Simulation summary

## hydrolysis of the Si–O bond in the SiO₂ cluster model Si(OSiH₃)(OH)₂-OSiH₃ by H2O in aqueous solution, extra explicit H2O: 4, medium: pure water, mechanism: associative
PBE0-D3(BJ)/SMD//B3LYP-D4 results
remark: this method missed its lab check; in ωB97M-V/SMD it lies below a neighboring minimum, so is no barrier from that side
Gibbs energy of the third transition state relative to the separated reactants (H transfer, 25 °C): 72.9 kJ/mol

## aqueous-phase Hf–O bond scission in the HfO₂ cluster model Hf(OH)₃-OHf(OH)₃ by HO₂⁻ without O–O cleavage in the anion, explicit solvation by 3 further H2O, 1 mol dm⁻³ etchant, mechanism in which the metal first coordinates the new ligand
ωB97M-V/SMD//B3LYP-D4 results
remark: this method missed its lab check; in ωB97M-V/SMD it lies below a neighboring minimum, so is no barrier from that side; includes the metal's uptake of water; the metal may hold too few waters; forms with a further bridge, which can be much lower, were left out
Gibbs energy of the third transition state relative to the separated reactants (H transfer, 25 °C): -157.9 kJ/mol

## aqueous-phase scission of the silicon–oxygen bond in SiF₃-OSiH₃ (a molecular model for SiO₂) by H₃PO₄, 4 additional explicit water molecules, 1 M etchant, associative mechanism
LC-ωPBE-D3(BJ)/SMD//B3LYP-D4 results
remark: this method missed its lab check; in ωB97M-V/SMD it lies below a neighboring minimum, so is no barrier from that side
Gibbs energy of the third transition state relative to the separated reactants (H transfer, 25 °C): 6.9 kJ/mol

## aqueous cleavage of the Si-Si bond of Si(OH)F-Si on an edge of a ten-atom silicon cage capped with H, as on a (100) face (a cluster model of silicon), by HF₂⁻ with NH₄⁺, reactants plus 3 explicit H2O, preformed etchant complex conc. 1 M, associative mechanism
PBE0-D3(BJ)/SMD//B3LYP-D4 results
remark: this method missed its lab check; in ωB97M-V/SMD it lies below a neighboring minimum, so is no barrier from that side
Gibbs energy of the third transition state relative to the separated reactants (2 H transfers, 25 °C): 30.1 kJ/mol

## wet-etch reaction in which aqueous HF₂⁻ breaks the Ge-Ge bond of germanium modeled as a Ge(GeH₃)(OH)₂-GeH₃ cluster, 6 additional explicit water molecules, 1 M etchant, associative mechanism
LC-ωPBE-D3(BJ)/SMD//B3LYP-D4 results
remark: this method missed its lab check; in ωB97M-V/SMD it lies below a neighboring minimum, so is no barrier from that side
Gibbs energy of the third transition state relative to the separated reactants (H transfer, 25 °C): 119.1 kJ/mol